Simulation summary

HSE06 gives Ba3SrAg4Se6 (space group Cm) (-1% biaxial strain in the (100) plane) a theoretical band gap of 2.0 eV. r²SCAN+D3(BJ) gives FrCsTiCl6 (space group F-43m) (remark: doubtful) a hole mass (harmonic mean over directions) of 2.240 m_e. vdW-DF3-opt1 predicts that BiSn2Sr (space group P4/mmm) has a lowest optical phonon at the zone centre (negative if imaginary) of 17.79 cm⁻¹. vdW-DF-cx gives SeTl2 (space group P-3m1) (using the In2Se cell parameters) (remark: doubtful) a mean Fermi velocity of 8.065 10⁵ m/s.